{"formula": "strontium magnesium silver germanide SrMgAgGe2", "sg": "I-4m2", "xc": "r2SCAN", "unscreened intraband plasma energy [eV]": 4.29, "lowest principal unscreened plasma frequency [eV]": 3.92, "lowest plasmon frequency [eV]": 13.18, "solar absorptance of an opaque sample [%]": 53, "visible light transmittance of a 10 nm film [%]": 32, "spectral width of the indefinite-permittivity range [eV]": 0.15}
{"formula": "lanthanum molybdenum fluoride LaMoF6", "sg": "C2/m", "xc": "r2SCAN+U", "mean atomic volume [Å3/atom]": 14.3}
{"formula": "V2P3O11", "sg": "P-1", "xc": "r2SCAN+U", "opposite-spin valence band edge below the VBM [eV]": 1.82, "opposite-spin conduction band edge above the CBM [eV]": 1.01}
{"formula": "Ba-Sr-Zn compound Ba8Sr2Zn", "sg": "Immm", "xc": "r2SCAN", "shear modulus [GPa]": 5.2, "modulus of elasticity in tension [GPa]": 13.3, "Poisson's ratio": 0.27, "ρ [g/cm^3]": 3.42, "bulk modulus [GPa]": 9.4, "universal anisotropy factor AU": 2.1}
{"formula": "barium plutonium oxide BaPuO2", "sg": "R-3m", "xc": "r2SCAN+U", "average Bader volume of Ba [Å3]": 25.6, "average Bader volume of Pu [Å3]": 19.3, "average Bader volume of O [Å3]": 13.6}
{"formula": "GaRbSi3O8", "sg": "P-1", "xc": "r2SCAN", "elastic stiffness constant C45 [GPa]": 7.4, "elastic stiffness constant C46 [GPa]": -0.8, "elastic stiffness constant C56 [GPa]": -1.9}
{"formula": "Na2PbReCl8", "sg": "P2/m", "xc": "r2SCAN+rVV10 shifted to the HSE06 gap", "calculated optical absorption onset relative to Eg [eV]": 0.04, "direct absorption onset at α = 10 μm⁻¹ [eV]": 2.66, "linear absorption coefficient (direct transitions, 589 nm) [per μm]": 0.00, "ideal solar cell efficiency for a 0.5 μm thick absorber with direct absorption only [%]": 14.0}
{"formula": "Dy-Fe-Ga compound DyFe6Ga6", "sg": "Immm", "xc": "r2SCAN", "mean net atomic charge of Dy from Bader analysis [e]": 1.50, "mean net atomic charge of Fe from Bader analysis [e]": -0.09, "mean net atomic charge of Ga from Bader analysis [e]": -0.16}